Computed values

hafnium aluminum nitride Hf5Al3N [P63/mcm], (11-22) face | r²SCAN | surface formation energy: 1.97 J m-2
spinel nickel germanate, start: r²SCAN | spin-polarised G₀W₀@r²SCAN | r²SCAN-based G₀W₀ offset of the lowest unoccupied d level above the conduction band edge: 0.86 eV
Bi4AsO4Te [Cmmm] | Meep, on r²SCAN | image contrast of the mask's dense lines: 93.2 % | mask's best-focus shift between two pitches: 11.2 nm
cuprous oxide [Fd-3m], temperature: 600, bands: hse06, doping: 21 | r²SCAN's bands fitted to HSE06's (with spin-orbit coupling) | bandgap of the input band structure (HSE06 with spin-orbit coupling, negative if the bands overlap): 2.55 eV